Simulation summary

CoIrGe [#62]
functional: DFT-r2SCAN
net moment: 0.51 μB per atom

Ni2RhIr3 [#15]
functional: DFT-r2SCAN
net moment: 0.10 μB per atom

Co6Ni5Pt [Immm]
functional: DFT-r2SCAN
net moment: 1.27 μB per atom

LaAu2O4 [C2/c]
functional: DFT-r2SCAN
net moment: 0.00 μB per atom

SrLa3Fe [#221]
functional: DFT-r2SCAN
net moment: 0.00 μB per atom

Sr6Cr2RuO12 [#2]
functional: r2SCAN+U
net moment: 0.10 μB per atom

Cd2FeSbO6 [#146]
functional: r2SCAN+U
net moment: 0.00 μB per atom

K2LiRuF6 [#139]
functional: DFT-r2SCAN
net moment: 0.00 μB per atom